1. AgScLa₂ in P4mm: DFT-r2SCAN mean Bader basin volume V_Bader of La 33.0 Å3, mean Bader basin volume V_Bader of Sc 18.0 Å3, mean Bader basin volume V_Bader of Ag 31.4 Å3